Calculated properties

bare TiN(100), reaction [C4H10O3Si]H* + Ru(EtCp)2 → [C4H10O3Si]Ru(EtCp)* + EtCpH (Ru(EtCp)2 = bis(ethylcyclopentadienyl)ruthenium) at a full inhibitor layer of butyltrihydroxysilane (bound by Si(nBu)(OH)3 → SiC4H11O3* + ½ H2; 5.6 per nm²), less one molecule per cell,, 1.78 nm² cell; optB88-vdW//r²SCAN+rVV10 (remark: not checked against measurements; from a constrained structure, not a true saddle); TS energy relative to separated reactants: 5.28 eV; surface reaction barrier starting from the adsorbed state: 6.14 eV
a-SiO₂ with an OH site density of 4.1 sites/nm², reaction O-H* + Hf(NMe2)4 → O-Hf(NMe2)3* + HNMe2 (Hf(NMe2)4 = tetrakis(dimethylamido)hafnium) at a full inhibitor layer of butyltrihydroxysilane (bound by Si(nBu)(OH)3 + H* → SiC4H11O2* + H2O; 2.8 per nm²), less one molecule per cell,, surface cell area 1.45 nm²; ωB97M-V//r²SCAN+rVV10 (remark: not checked against measurements; from a constrained structure, not a true saddle; one patch of a glass that a learned potential made; the slab has a lower form); TS energy relative to separated reactants: -1.61 eV
OSG network (SiCOH) of composition Si₃₂C₁₆O₄₈H₃₂ whose bridging units are 25% CH₂, reaction Si-C + NH3 → Si-NH2 + H-C of one molecule with one Si-C bond, one bond chosen as representative, 1.87 Å long, coordination 2 O + 2 C at the attacked Si and 2 H + 2 Si at the leaving C, angles to the bond at that C 109°, 110°, 111°; r²SCAN+rVV10 (remark: barely checked against measurements; the glass is a bond-switching model; probably about 0.2 eV too low, to judge by coupled cluster on molecules); E(TS) − E(free molecule) − E(empty glass): 2.26 eV; barrier to reaction from the molecule's energetically most favourable state beside the bond: 2.68 eV
hydroxylated monoclinic ZrO2(-111), with 4.5 bridging OH per nm², reaction O-H* + MoCl5 → O-MoCl4* + HCl at a full inhibitor layer of bis(dimethylamino)dimethylsilane (bound by SiMe2(NMe2)2 + H* → SiC4H12N* + C2H7N; 2.3 per nm²), 1.33 nm² cell; HSE06-D3(BJ)//r²SCAN+rVV10 (remark: not checked against measurements; a structure isn't fully relaxed; from a constrained structure, not a true saddle; the reference layer relaxed to a lower form); TS energy relative to separated reactants: 2.73 eV; surface reaction barrier starting from the adsorbed state: 3.26 eV; change in transition-state energy on inhibition, inhibited minus uninhibited, most favourable site on each surface: 5.17 eV